Calculated properties

Crystal  Space group  Case  Theory  Remark  Result
CsAuSe3  C2/c  (001) surface, 10.6 Å film  LDA  -  computed smallest direct gap 1.619 eV
BaMn2Sn2  I4/mmm, tetragonal  He_i (q = 0) center, calculated in a cell of 25 atoms  PBEsol  -  density of states within about 0.4 eV of the Fermi level 0.473 states/eV per atom; net spin moment of the cell 0.000 μB; largest spin moment on one atom 3.642 μB
Zr2Ti3Si4  P21/c  -  HSE06  -  density of states within about 0.4 eV of the Fermi level 0.456 states/eV per atom
BaAg2In2  P4/nmm, tetragonal  (100)-oriented surface, 7.2-Å-thick slab  r2SCAN  doubtful: the cells may differ in a second way, such as a distortion that only some of them made, so their differences needn't come from the stated change  distance between the film's outermost nuclei 5.007 Å
Y3InO  P63/mmc, hexagonal  V_O (q = 0) center, relative to the pure elements, supercell of 30 atoms  HSE06  doubtful: it includes the strain energy of another functional's geometry  formation energy 6.08 eV
Ti2CoPd  P4/mmm, tetragonal  -  HISS  -  density of states within about 0.4 eV of the Fermi level 0.419 states/eV per atom; spin polarisation near the Fermi level 42.38 %; largest spin moment on one atom 1.747 μB
Ba2CuO3  Immm  (100) surface, 5.6 Å film  r2SCAN+rVV10  doubtful  density of states within about 0.2 eV of the Fermi level 0.321 states/eV per atom
YSc2ZrSb2  I4mm, tetragonal  (100)-oriented surface, 6.2-Å-thick slab  HSE06  -  work function 3.35 eV
W5Mo4  -  (100)-oriented film, with a thickness of about 9 Å  HSEsol+SOC  -  density of states within about 0.2 eV of the Fermi level 0.795 states/eV per atom
ordered MoS0.5Te1.5  P3m1, trigonal  O_i (q = 0) center, calculated in a cell of 36 atoms  rVV10  doubtful  net spin moment of the cell 0.249 μB; largest spin moment on one atom 0.038 μB
Rb2Mn3Se4  Ibam, orthorhombic  V_Mn (q = 0) center (site 1 of 2), relative to the pure elements, supercell of 36 atoms  optB88-vdW  not the ground state; doubtful: it includes the strain energy of another functional's geometry  formation energy 0.82 eV
Sc3IrGa2Al3  P-62m, hexagonal  (10-10)-oriented surface, 23.0-Å-thick slab  HSE06  -  density of states within about 0.2 eV of the Fermi level 0.312 states/eV per atom
HfIrCu4  F-43m, cubic  H_i (q = 0) center, relative to the pure elements, supercell of 24 atoms  SG4  doubtful: it includes the strain energy of another functional's geometry  formation energy -0.12 eV
low-cristobalite BeF2  -  (001)-oriented surface, 5.0-Å-thick slab  WC  -  ionization potential 8.52 eV
V2Mo13  P-1, triclinic  (001)-oriented surface, 12.7-Å-thick slab  BLYP  -  density of states within about 0.2 eV of the Fermi level 0.802 states/eV per atom
ordered CuI0.5Cl0.5  P-4m2, tetragonal  -  GFN1-xTB (tight binding)  -  computed band gap 2.02 eV